DFT results

crystal; symmetry; system; method; remark; substitution energy [eV]
AlB2-type YSi2; -; Cu(Si) center, 1 out of 16; optB88-vdW; doubtful: it includes the strain energy of another functional's geometry; -1.66
MoVS3Se; #25; Bi(S) center (site 2 of 3), 1 out of 12; HSE06+D3(BJ); doubtful: this method may have relaxed the cell to another structure than the given one; 1.82
beta-Al2TiO5; #63; Ca(Ti) center, 1 out of 6; r2SCAN; -; 5.82
GeSi4C4Sn; #8; Ga(Ge) center, 1 out of 5; LDA; doubtful: it includes the strain energy of another functional's geometry; -0.20
BaAlBO3F2; #190; P(O) center, 1 out of 18; HSE06; -; 7.71
Mg2AuAg; #225; Cd(Au) center, 1 out of 16; PET-OMat-S (machine-learned potential); -; 1.12
kesterite Cu2ZnGeS4; #82; Ti(Zn) center, 1 out of 4; HSE06; doubtful: it includes the strain energy of another functional's geometry; -0.55
Zn4SSeTe2; #160; Hg(Zn) center (next to 3 S and 1 Te), 1 out of 16; HSE06; doubtful: it includes the strain energy of another functional's geometry; 0.89
HfZr5N5; P-1; Sn substituting for Zr (site 3 of 3), 1 in 15; TM; doubtful: it includes the strain energy of another functional's geometry; 4.92
Y2Sc3In2N7; #160; S(N) center (site 3 of 7), 1 out of 21; SevenNet-l3i5 (machine-learned potential); -; 0.18
HfSe3; #11; La(Hf) center, 1 out of 8; r²SCAN+D3(BJ)+SOC; doubtful: it includes the strain energy of another functional's geometry; -0.32
Ca4PdO6; #167; K(Ca) center (6-fold site), 1 out of 16; PBEsol; -; 4.99